{"formula": "α-quartz SiO2(0001) carrying 9.7 geminal silanols per nm² of surface", "case": "reaction O-H* + AlMe3 → O-AlMe2* + CH4 (first ligand exchange), 1.44 nm² cell", "xc": "RPBE//r²SCAN+rVV10", "remark": "not checked against measurements", "pre-reaction adsorption energy, negative when bound [eV]": 0.09, "reaction energy after desorption of the gaseous product, relative to the separated reactants [eV]": -1.54, "ΔE_rxn from the separated reactants to the separated products, at the most favourable site found [eV]": -1.98, "pre-desorption reaction energy, from separated reactants to adsorbed products [eV]": -1.39, "desorption energy of the gas-phase product [eV]": -0.15}
{"formula": "β-Si3N4(0001) with 6.0 F and 6.0 NH per nm²", "case": "ligand transfer F* + GeCl4 → Cl* + GeFCl3, which hands Cl to a top Si atom (originally bonded to 3 N and 1 F), 1.50 nm² cell", "xc": "HSE06-D3(BJ)//r²SCAN+rVV10", "remark": "not checked against measurements", "binding energy of the reactant on the surface before reaction (negative if bound) [eV]": -0.48, "ΔEr from isolated reactants to desorbed products [eV]": 0.66, "energy of the adsorbed product state with respect to the separated reactants [eV]": 0.13, "desorption energy of the volatile product [eV]": 0.52}
{"formula": "clean α-Al2O3(0001) surface", "case": "ligand transfer O* + BF3 → O-BF2* + F*, which hands F to a top Al atom (originally bonded to 3 O), 1.37 nm² cell", "xc": "rev-vdW-DF2//r²SCAN+rVV10", "remark": "not checked against measurements", "binding energy of the reactant on the surface before reaction (negative if bound) [eV]": -1.55}
{"formula": "otherwise hydrogen-terminated Ge(001) 2x1 surface", "case": "reaction In(CH3)3(g) → In(CH3)2* + CH3* (dissociative adsorption) at the two atoms of one dimer (bare Ge and bare Ge), 2.56 nm² cell", "xc": "r²SCAN+rVV10", "remark": "not checked against measurements", "pre-reaction adsorption energy, negative when bound [eV]": -0.83, "ΔE_rxn from the separated reactants to the product [eV]": -2.53}
{"formula": "β-ZrF4(100) + 1 ZrF4 unit", "case": "ligand transfer F* + AlCl(CH3)2 → Cl* + AlF(CH3)2, which hands Cl to the added Zr atom (originally bonded to 6 F; already with 1 Cl in place of as many F), 1.54 nm² cell", "xc": "r²SCAN+rVV10", "remark": "not checked against measurements", "binding energy of the reactant on the surface before reaction (negative if bound) [eV]": -1.62, "ΔEr from isolated reactants to desorbed products [eV]": 0.28, "energy of the adsorbed product state with respect to the separated reactants [eV]": -1.41, "desorption energy of the volatile product [eV]": 1.69, "reaction energy with the surface in its lowest-energy configuration found, separated reactants to separated products [eV]": 0.07}
{"formula": "a-Si2N2O slab carrying 1.7 NH2, 3.4 OH and 3.4 NH per nm² of surface", "case": "etch step (*N)(*O)2Si(NH2) + HF(g) → (*N)(*O)SiF(NH2) + *OH (HF breaking the Si-O back bond), at the Si that starts bonded to O at 1.63, O at 1.64, N at 1.71 and N at 1.72 Å, whose 1.63 Å bond breaks, 1.18 nm² cell", "xc": "rev-vdW-DF2//r²SCAN+rVV10", "remark": "not checked against measurements; one patch of a glass that a learned potential made; one site of one small amorphous model; the surface is metastable, as it has a lower form", "initial-state adsorption energy Ead (negative for binding) [eV]": -0.94, "E(product) − E(separated reactants) at the best site found [eV]": -0.49}
{"formula": "hydroxylated monoclinic HfO2(-111), with 2.3 terminal OH, 2.3 bridging OH and 2.3 H2O per nm²", "case": "reaction O-H* + MoO2Cl2 → O-MoO2Cl* + HCl (first ligand exchange), 1.31 nm² cell", "xc": "HSE06-D3(BJ)//r²SCAN+rVV10", "remark": "not checked against measurements; includes a rearrangement of the surface; other bonds change too", "reactant Ead (negative for exothermic adsorption) [eV]": -2.26}
{"formula": "Si(111), with one H on each top Si atom", "case": "etch step (*Si)GeBr3 + HBr(g) → *SiH + GeBr4(g) (HBr breaking the last Ge-Si back bond), 1.15 nm² cell", "xc": "rev-vdW-DF2//r²SCAN+rVV10", "remark": "not checked against measurements", "initial-state adsorption energy Ead (negative for binding) [eV]": -0.26, "relative energy of the separated products (separated reactants = 0) [eV]": 0.18, "energy change on forming the adsorbed products from the separated reactants [eV]": -0.22, "desorption energy E_des of the volatile product [eV]": 0.39}